First-principles data

## SrAg2SiS4 in I222
SCAN0 results
calculated bandgap: 2.7 eV
lab value: SrAg2SiS4 (tetragonal, I-42m): band gap 2.08 eV

## BCl3 in P63/m, No. 176, at 3 GPa
PBEsol+D3 results
calculated bandgap: 3.7 eV

## Ba2CaPbTe4 in P2/m
HSE results
calculated bandgap: 2.5 eV

## Be2ZnCd3Te6 in P1
HISS results
calculated bandgap: 2.7 eV